DFT results

| crystal | space group | case | method | remark | surface energy γ [J m⁻²] |
|---|---|---|---|---|---|
| A15 IrNb3 | - | (211) facet | r²SCAN | - | 2.82 |
| Hf4O | P2/m | (11-1) facet | r2SCAN+rVV10 | - | 2.15 |
| ZnNi3 | Pm-3m | (111) facet | r²SCAN | - | 1.84 |
| AlPt4Fe3 | Pmmm | (010) facet | r²SCAN | - | 2.15 |
| HgMgO2 | R-3m | (01-12) facet | r2SCAN+rVV10 | - | 0.70 |
| Sn2ZnCdAs4 | I-4 | (312) facet | r²SCAN | may be polar | 0.72 |
| BiAuBa2 | Fm-3m | (111) facet | r²SCAN | - | 0.42 |
| AuRh2Hf | P4/mmm | (110) facet | r²SCAN | - | 2.20 |
| Cu16Mg7PdGe8Te32 | I-42m | (001) surface | r2SCAN+rVV10 | - | 0.50 |
| Pb3Lu5 | P63/mcm | (0001) facet | r²SCAN | - | 1.05 |
| Al2ZrSi | I-4m2 | (112) facet | r²SCAN | - | 1.36 |
| ZnO | - | (21-30) facet | r2SCAN+rVV10 | - | 1.36 |
| AlNiTa4 | P4/nbm | (211) facet, no spin | r²SCAN | - | 2.61 |
| Al2Cu3Ba | Cmmm | (130) facet | r²SCAN | - | 0.73 |
| Ga4CdCu15 | P4/mmm | (001) facet | r²SCAN | - | 1.21 |
| Ga3Pt9B4 | P-62c | (20-21) facet | r²SCAN | - | 1.55 |
| VNb3 | Cmcm | (010) facet | r²SCAN | - | 2.17 |
| Bi2TlAu2 | C2/m | (100) facet | r2SCAN+rVV10 | - | 0.56 |
| Ag3BaF6 | Cmmm | (041) facet | r²SCAN | perhaps lowered by a distortion | 0.31 |
| WVTa | Imma | (100) facet | r²SCAN | - | 3.42 |
| In5Pd7 | C2/m | (101) facet | r²SCAN | - | 0.84 |
| Al2Zr3N | P4132 | (211) facet | r²SCAN | - | 1.91 |
| OsW2B2 | Pnnm | (210) facet | r²SCAN | - | 2.95 |
| NaSbBr4 | P2/c | (120) facet | r2SCAN+rVV10 | - | 0.24 |
| Zr8O3N | C2/m | (110) facet | r²SCAN | - | 1.89 |
| YScO4 | Cm | (001) facet | r²SCAN | may be polar | 1.46 |
| Pt2LaSi2 | P4/nmm | (103) facet | r2SCAN+rVV10 | - | 1.56 |
| Pd3SmS4 | Pm-3n | (111) facet | r²SCAN | - | 0.88 |
| CaB4 | P4/mbm | (100) facet | r2SCAN+rVV10 | - | 2.34 |
| Mg4Ag2Ga5 | P2/m | (102) surface | r²SCAN | - | 0.85 |
| AgCu4Zr | F-43m | (331) facet | r²SCAN | - | 1.91 |
| BeV20Si4C7 | Cmm2 | (011) facet | r²SCAN | - | 3.16 |